First-principles data

When Sr4In2Cu6Sn3Ge5 in No. 42 is calculated with r2SCAN+SOC, the density of states N(E) averaged over approximately EF ± 0.4 eV is 0.275 states/eV per atom.
When SrCuTeO6 in No. 162 is calculated with PBEsol+SOC, the density of states N(E) averaged over approximately EF ± 0.4 eV is 0.385 states/eV per atom, the maximum spin magnetic moment on a single atom is 0.157 μ_B and the maximum absolute site-resolved orbital moment m_orb is 0.011 μ_B.
When CoZr4N5 in No. 87 (ferromagnetically ordered) is calculated with HISS, the density of states N(E) averaged over approximately EF ± 0.4 eV is 0.160 states/eV per atom, the electron spin polarization in an energy window around EF is 10.21 % and the maximum spin magnetic moment on a single atom is 2.098 μ_B.
We ran DFT (LDA) on W3PtS6Se2 in C2/m and found that its density of states N(E) averaged over approximately EF ± 0.4 eV is 0.402 states/eV per atom.